DFT results

According to rev-vdW-DF2, cyclo[CH2CHCHCH2CHCHCHCH] adsorbed on Rh(100) has a nearest-neighbour C_ads–Rh_surf distance of 2.10 Å and a maximum C–C bond distance in the adsorbate of 1.53 Å.